Simulation summary

Mg$_3$CdTe$_4$ (magnesium cadmium telluride) (space group P-43m, cubic), Nb-for-Mg substitution, alloy with an ordered atomic arrangement by r²SCAN+rVV10 → shortest Nb–Te bond length, q = 0 2.83 angstrom, off-center distance of the Nb dopant, charge state 0 0.15 angstrom